Simulation summary

formula	system	functional	shortest Sn-Ru distance from the solute [Å]	Bader charge of the Sn solute [e]	Voronoi volume of the Sn solute [Å³]
Sn at the (10-13)[1-210] symmetric tilt grain boundary of hcp Ru	energetically preferred site, 0.67 nm² of boundary area per solute atom	r2SCAN	2.78	0.58	15.8